Computed values

LAK with a full core hole on r2SCAN geometries predicts that an O atom (neighbours Zn at 1.89 Å (which has 4 O), Ga at 1.92 Å (4 O), Ga at 2.09 Å (6 O), In at 2.18 Å (6 O)) in InGaZnO4 in the amorphous phase (defect-free, quenched sample 6, 1 eV broadening, energy scale calibrated to ZnO's measured peak) (remark: not checked against measurements; a learned potential made the glass) has an O K-edge absorption cross section at the 1st of 4 peaks of 1.52 Mb, an absolute height of the 2nd of 4 peaks in the oxygen K-edge absorption spectrum of 0.81 Mb, a σ_abs at the 3rd of 4 O K-edge peaks of 0.55 Mb and an absolute height of the 4th of 4 oxygen K-edge XAS peaks of 0.41 Mb. DFT-r2SCAN predicts that Ni at the Σ3 (111)[1-10] symmetric tilt grain boundary in fcc Cu (one solute atom per 0.66 nm²) (remark: only its sign was checked against measurements) has a change in ideal work of separation per segregant atom, Rice-Wang thermodynamic model, segregant at its most favourable site on either fracture surface (negative if embrittling) of 0.02 eV and a change in work of separation per area, solute in the most favourable surface site on either side of the fracture of 0.00 J/m². ωB97M-V//PBE0-D3(BJ) gives the gas-phase reaction NiI2 + H2 → NiHI + HI (remark: not checked against measurements; the saddle lies below the separated products; oxidative addition wasn't searched) a single-step enthalpy barrier at 298 K from separated reactants of 124.0 kJ/mol, a one-step Gibbs free energy barrier at 298 K and 1 bar relative to the separated reactants of 145 kJ/mol, a one-step Gibbs free energy barrier at 500 K and 1 bar relative to the separated reactants of 159 kJ/mol and a one-step Gibbs free energy barrier at 700 K and 1 bar relative to the separated reactants of 174 kJ/mol. harmonic transition-state theory on r2SCAN+rVV10//rev-vdW-DF2 predicts that dissociation of adsorbed CoO(acac) into adsorbed CoO and adsorbed acetylacetonate on the (0001) surface of Co (acac: acetylacetonate) (remark: the same calculation in rev-vdW-DF2 missed its lab check on barriers; the saddle has no imaginary mode on a rigid slab) has a log10 of the forward rate constant in s⁻¹ at 200 °C of 2.4, a log10 of the forward rate constant in s⁻¹ at 300 °C of 3.9, a log10 of the forward rate constant in s⁻¹ at 400 °C of 5.0 and a log10 of the reverse reaction rate per site in s⁻¹ at unit coverages and 300 °C of 6.7. PBEsol ΔSCF on r2SCAN+rVV10 geometries gives a C atom (in a molecule with no bond to the surface; bonded to 3 C and Hf; one of 2 alike) of intact adsorbed Hf(MeCp)2Me(OMe) on amorphous SiO2 bearing 4.1 OH groups per square nanometer (coverage 0.69 per nm²) (remark: its lab check passed, but had no case like this; one small patch, and a learned potential made the glass; the surface is metastable, as it has a lower form) an EB(C 1s) (adsorbate-free surface E_vac = 0, calibrated to one experimental line) of 290.34 eV. RPBE//r2SCAN+rVV10 predicts that OH-terminated MgO(111) (initial bridging hydroxyl density 13.1 nm⁻²) with HF adsorbed at a coverage of 1.1 nm⁻² (0.92 nm² cell) (remark: a rebuilt layer, which a real surface needn't reach) has a shift of the vacuum level from the unmodified surface, relative to the potential deep in the slab of 0.45 eV. r2SCAN+rVV10 gives polar orthorhombic (Pca21) HfO2 with Ca on 3.12% of the cation sites and compensating vacancies on 1.56% of the O sites ((111) film at -3% biaxial strain, one quasi-random Hf31CaO63 cell, uniform polarization reversal through the tetragonal structure) (remark: this method missed its lab check; the tetragonal structure is no minimum here, so the path may pass by others; real films switch at far lower fields) an Ec,int from the path's maximum slope, forward direction of 13.5 MV/cm and a backward intrinsic coercive field (maximum-slope estimate from the switching path) of 13.3 MV/cm. ωB97X-D3(BJ) predicts that the gas-phase reaction Zr(N(CH3)2)4 + Si(OH)(NH2)3 → Zr(OSi(NH2)3)(N(CH3)2)3 + HN(CH3)2 (second reactant: a molecular model of a silanol on nitride; surface modeled: silicon nitride) has a bond length r(Zr–N) (reactant 1, reacting bond) of 2.05 Å, a MBO of the reacting Zr–N bond in reactant 1 of 0.90, a first reactant's Hirshfeld charge on zirconium of 0.67 e, a reacting H-O bond distance in reactant 2 of 0.96 Å and a MBO(H–O) for the reacting bond in the second reactant of 0.94.